Computed values

Formula	Case	Method	Remark	Equilibrium trap charge state with the Fermi level at Ev of InAs [e]	Equilibrium charge state with EF at the conduction band edge of InAs [e]
In on As's site near the interface of HfO2 on In-terminated InAs(001)	8.2 Å into the InAs from interface 1, the upper cation-terminated (001) face of InAs against HfO2, at a site bonded to 4 In	HSE	one site in one model; shallow levels aren't counted	2	0.00